r²SCAN gives tetragonal neodymium tetraboride (P4/mbm) a root mean square atomic displacement (Nd, ∥ c, 298 K) of 0.060 Å, a 298 K rms displacement ⟨u_⊥c²⟩^(1/2) of neodymium atoms of 0.055 Å, a root mean square atomic displacement (B, ∥ c, 298 K) of 0.063 Å and a 298 K rms displacement ⟨u_⊥c²⟩^(1/2) of boron atoms of 0.060 Å.

r²SCAN + SOC gives tetragonal NdZnAsO (P4/nmm) (remark: The undoped crystal's own electrons and holes change the coefficient by 10 μV/K or more up to 10¹⁸ per cm³ at 900 K, and the second set's often at heavier doping and lower temperature too. Those values hang on the gap, and on giving electrons and holes the same relaxation time. r2SCAN usually makes a gap too narrow. In the DFT code and without spin-orbit coupling, HSE06 gives these bands a gap of 1.61 eV) an intrinsic S at 600 K of -318 uV/K and an intrinsic S at 900 K of -202 uV/K.

r²SCAN+rVV10 predicts that tetragonal CsGdTe4 (P4/nbm) has an average on-site harmonic force constant for cesium of 26 N/m, an average on-site harmonic force constant for gadolinium of 101 N/m and an average on-site harmonic force constant for tellurium of 81 N/m.

r²SCAN predicts that rhombohedral HgGa4As4S (R3m) (temperature: 300 K) has a median speed of heat-carrying phonons along the lowest-κ direction of 1.5 km/s and a median relaxation time of heat-carrying phonons along the lowest-κ direction of 25 ps.